[r2SCAN meta-GGA] PbP (P4/mmm, tetragonal) (remark: doubtful): average Fermi velocity = 11.22 10⁵ m/s
[r2SCAN meta-GGA] HfTiN2 (Pmmn): mean atomic volume = 11 A^3/atom
[PET-OMat-S (machine-learned potential)] CSi₅N₈ (I4̄, tetragonal), -0.5% [001] uniaxial strain: E_strain = 0.229 meV atom⁻¹, σ (uniaxial, tension positive) = -1.650 GPa
[GGA-PBEsol] ZrGeSi₂O₈ (I4̄, tetragonal): electron effective mass m* = 0.43 m_e